Computed values

According to PET-OMat-S (machine-learned potential), TaVMoO8 (P1) (P1 order with 100% unlike pairs) has a cell volume per atom of 13.8 Å³ per atom.
According to PET-OMat-S (machine-learned potential), CoCu (P6̄m2, no. 187) has a cell volume per atom of 11.3 Å³ per atom.